Calculated properties

formula & case & theory & remark & result \\
\hline
isolated Si⁰–P⁰ atom pair & Si → P (at rest), vs. E$_{lab}$, classical scattering on the repulsive part of V(r), lowest state found & scalar-relativistic r²SCAN & not checked against measurements & nuclear stopping cross section (at 191 eV) 274 eV Å²; nuclear stopping cross section (at 572 eV) 434 eV Å²; nuclear stopping cross section (at 1907 eV) 668 eV Å²; nuclear stopping cross section (at 5720 eV) 806 eV Å² \\
isolated N⁰–Tc⁰ atom pair & Tc → N (at rest), vs. E$_{lab}$, classical scattering on the repulsive part of V(r), lowest state found & scalar-relativistic r²SCAN & not checked against measurements & nuclear stopping cross section (at 799 eV) 417 eV Å²; nuclear stopping cross section (at 2397 eV) 788 eV Å²; nuclear stopping cross section (at 7990 eV) 1300 eV Å²; nuclear stopping cross section (at 23970 eV) 1740 eV Å² \\